optB86b-vdW predicts that ScHfRhCo(110) (F-43m, no. 216) (slab thickness = 8.9 Å) has a net magnetization of 0.00 μ_B/atom.

r2SCAN gives USi(010) (Pnma, no. 62) (slab thickness = 5.2 Å) a net magnetization of 1.10 μ_B/atom.